First-principles data

* monoclinic Lu<sub>2</sub>Sc<sub>2</sub>N<sub>2</sub>O<sub>3</sub> (space group Cm): OFR2 (remark: doubtful) orientationally averaged effective hole mass (harmonic average) 2.752 m₀
* orthorhombic Mn<sub>4</sub>CN (space group Fdd2): r2SCAN+rVV10 near-Fermi-level density of states (DOS, window half-width ≈ 0.4 eV) 0.428 states/eV per atom, spin polarization P close to the Fermi level -20.33 %, max. atomic spin moment m<sub>s</sub> 2.604 Bohr magnetons, enthalpy of mixing ΔH<sub>mix</sub> from the Pnnm end members Mn<sub>2</sub>N and Mn<sub>2</sub>C -7.559 meV/atom
* monoclinic Na<sub>2</sub>LaScSeS<sub>3</sub> (space group Pm): DFT-PBEsol E<sub>f</sub> -1.75 eV/atom
* monoclinic Ba<sub>5</sub>Te<sub>3</sub>SSe (space group Cm), strained +1.8% in shear between [001] and [010]: DFT-PBEsol (remark: without LO-TO splitting) highest Γ-point phonon frequency 168 cm^-1